Calculated properties

| formula | system | theory | remark | result |
|---|---|---|---|---|
| m-HfO₂ | arsenic substitutional on hafnium, N_defect = 1e20 cm^-3, charge state +1, free-carrier scattering omitted | r2SCAN + T-matrix and Boltzmann transport | this method missed its lab check on dopants that give free carriers; the host's anharmonic force constants fit less well than usual | avg. phonon-defect scattering rate (ΔM only, f = 1.5 THz) 0.37 ns⁻¹; avg. phonon-defect scattering rate (ΔM only, f = 2 THz) 1.2 ns⁻¹; avg. phonon-defect scattering rate (ΔM only, f = 3 THz) 7.9 ns⁻¹; avg. phonon-defect scattering rate (ΔM only, f = 4 THz) 30 ns⁻¹; avg. phonon-defect scattering rate (ΔM only, f = 6 THz) 44 ns⁻¹; avg. phonon-defect scattering rate (ΔM only, f = 8 THz) 46 ns⁻¹ |
| wurtzite ZnO | nitrogen substitutional on oxygen, q = +1, S = 2/2, without phonon–carrier scattering, n_def = 1×10²⁰ cm⁻³ | HSE06 (partly with r2SCAN force constants) + T-matrix and Boltzmann transport | the same calculation in r2SCAN missed its lab check on dopants that give free carriers; leaves out scattering by the defect's spin or reorientation; from a small supercell, whose images affect the defect strongly; the longest shear waves are probably too slow | avg. phonon-defect scattering rate (ΔM only, f = 0.5 THz) 9.8e-06 ns⁻¹; avg. phonon-defect scattering rate (ΔM only, f = 1 THz) 0.00014 ns⁻¹ |
| bixbyite In₂O₃ | iridium substitutional on indium, In site with S₆ point symmetry, q = +1, N_unpaired = 1, no scattering by free carriers, 1×10²⁰ defects per cm³ | HSE06 (partly with r2SCAN force constants) + T-matrix and Boltzmann transport | the same calculation in r2SCAN missed its lab check on dopants that give free carriers; leaves out scattering by the defect's spin or reorientation | avg. phonon-defect scattering rate (ΔM only, f = 0.5 THz) 0.0069 ns⁻¹; avg. phonon-defect scattering rate (ΔM only, f = 1 THz) 0.12 ns⁻¹; avg. phonon-defect scattering rate (ΔM only, f = 1.5 THz) 0.80 ns⁻¹; avg. phonon-defect scattering rate (ΔM only, f = 2 THz) 4.3 ns⁻¹; avg. phonon-defect scattering rate (ΔM only, f = 3 THz) 35 ns⁻¹; avg. phonon-defect scattering rate (ΔM only, f = 4 THz) 25 ns⁻¹ |